First-principles data

## low-density a-InGaZnO4 (ρ = 5.24 g/cm³), O atom (bonded to 2 In and 1 Ga; 3.84 Å from the defect) at an O vacancy holding one H (charge -1; as H on metal; the missing O was bonded to 1 In, 1 Ga and 1 Zn; nearest metals Zn at 1.6 Å, Ga at 2.1 Å, In at 2.7 Å, In at 3.6 Å and In at 3.7 Å)
LAK on r2SCAN geometries results
remark: such values missed their lab check; a learned potential made the glass; metals trap two of the electrons, and in HSE06 such forms are almost never as stable as charge +1; includes a lasting rearrangement of the glass
quadrupole coupling C_Q of ¹⁷O: 4.68 MHz